Simulation summary

1. Ir3Ag2Cu (P3m1): PET-OMat-S (machine-learned potential) incompressibility 188 GPa
2. zinc-blende CdO: DFT (PBE) incompressibility 92 GPa [lab value: CdO (halite, Fm-3m): bulk modulus = 148 GPa (static compression)]
3. monoclinic ordered CdSe₀.₅Te₀.₅ (P2, No. 3): Stillinger-Weber (force field) incompressibility 55 GPa
4. trigonal TiZrCrN₃ (P3m1, No. 156): MACE-MPA-0 (machine-learned potential) incompressibility 242 GPa
5. rock-salt PbSe: DFT-LDA incompressibility 59 GPa [lab value: bulk modulus = 54 GPa (cubic, from single-crystal elastic constants)]
6. trigonal GeSi₃C₃Sn (P3m1, No. 156): MACE-MPA-0 (machine-learned potential) (remark: doubtful: it relaxed to a cell whose proportions differ from the given one's by over 8%) incompressibility 117 GPa
7. Zr2SiGe3N8 (Cm): PET-OMAD-S (machine-learned potential) incompressibility 203 GPa
8. hexagonal Ti₄ZnGeC₂ (P-6m2, No. 187): PET-OMat-S (machine-learned potential) incompressibility 132 GPa
9. cubic ScSn₃N₄ (Pm-3m, No. 221): DFT (PBE) incompressibility 145 GPa
10. rock-salt CdTe: MACE-MPA-0 (machine-learned potential) incompressibility 44 GPa [lab value: bulk modulus = 68.7 GPa (6-coordinate, high-pressure phase)]
11. KMnAs (P4/nmm): DFT (PBEsol) incompressibility 23 GPa
12. cubic As (Pm-3m, No. 221): DFT (PBEsol) incompressibility 90 GPa [lab value: As (R-3m): bulk modulus = 63.1 GPa (298 K)]
13. tetragonal ordered Ga₀.₇₅Al₀.₂₅Sb (P-4m2, No. 115): r2SCAN meta-GGA incompressibility 54 GPa
14. cubic GaAlO₃ (Pm-3m, No. 221), constrained to the InAlO₃ lattice: DFT (PBEsol) incompressibility 159 GPa
15. monoclinic ZrPtSe₄ (P2/m, No. 10): rev-vdW-DF2 incompressibility 35 GPa
16. rock-salt HfN (Fm-3m): WC incompressibility 286 GPa [lab value: bulk modulus = 306 GPa (rock salt)]